Task: estimate the DFT (PBEsol) result for Zr10Al3Sb3 (P-62m).
Answer: D(E) averaged from about 0.4 eV below to about 0.4 eV above EF 0.656 states/eV per atom

Q: What does DFT (PBE) give for Sb2V2P3Cl3 (Pmm2)?
A: The magnetic moment per atom is 0.39 μB per atom.

Task: estimate the WC result for cobalt disilicide (P6/mmm).
Answer: D(E) averaged from about 0.2 eV below to about 0.2 eV above EF 0.991 states/eV per atom, mean Fermi velocity ⟨vF⟩ 3.602 10⁵ m/s and largest local spin magnetic moment μ_spin 0.000 μ_B

Q: What does DFT (PBEsol) give for TaSi2C3 (P3m1) (ε_[0001] = -1.5%, uniaxial)?
A: The lattice constant a is 3.167 angstrom, the length of lattice vector c is 7.925 angstrom, the mass density is 6.591 g/cm³, the average nearest-neighbour interatomic distance is 1.923 angstrom, the shortest Si nearest-neighbour distance is 1.891 angstrom and the longest Si–X distance (X = first-shell neighbor) is 1.914 angstrom.

Task: estimate the DFT (PBE) result for a nanosheet of ZrPtS3Se (remark: doubtful).
Answer: CBM depth below vacuum 5.25 eV

Q: What does PBE+D3(BJ) give for CdGeAs4P2 (P-6m2)?
A: The D(E) averaged from about 0.2 eV below to about 0.2 eV above EF is 0.335 states/eV per atom.

Task: estimate the PET-MAD-S 1.6+D3(BJ) (machine-learned potential) result for BYNO (Fm-3m) (biaxially strained by +1% in the (111) plane, cell otherwise fixed).
Answer: frequency of the lowest Γ-point optical mode (negative values denote imaginary frequencies) -82.42 cm-1

When Mg0.5Zn0.5O (alloy) is measured, the band gap is 4.5 eV (film, metastable solid solution).
Task: estimate the DFT (PBE) result for ordered Mg0.5Zn0.5O (Cm) (ε_[010] = +4.5%, uniaxial).
Answer: calculated bandgap energy 1.73 eV

Q: What does PET-OMat-S (machine-learned potential) give for BaAl2 (Fd-3m)?
A: The volume per atom is 26.0 A^3/atom.

Q: What does DFT (LDA) give for ordered Ta0.5Nb0.5N (P-6) (remark: doubtful: it includes the strain energy of another functional's geometry)?
A: The formation enthalpy is -1.56 eV/atom.

Q: What does DFT (PBEsol) give for Cd2ZnTe3 (Cmc21) (+1% biaxial strain in the (010) plane)?
A: The volume per atom is 32.3 A^3/atom.

Task: estimate the DFT (PBE) result for MnRhIn2 (Fm-3m) (at 3 GPa).
Answer: lattice constant a 6.491 angstrom, mass density 9.409 g/cm³, average nearest-neighbour interatomic distance 2.811 angstrom and avg. NN distance at the In site (8 neighbors) 2.811 angstrom